First-principles data

Calculations on an isolated system of one neutral phosphorus atom and one neutral argon atom (lowest state found, referenced to the free atoms) with scalar-relativistic Hartree-Fock (remark: not checked against measurements) yield a potential energy of interaction with the atoms 1 Å apart of 86.18 eV, a potential energy of interaction with the atoms 1.1 Å apart of 57.04 eV, a potential energy of interaction with the atoms 1.2 Å apart of 37.80 eV, a potential energy of interaction with the atoms 1.3 Å apart of 25.38 eV, a potential energy of interaction with the atoms 1.4 Å apart of 17.39 eV and a potential energy of interaction with the atoms 1.5 Å apart of 12.25 eV.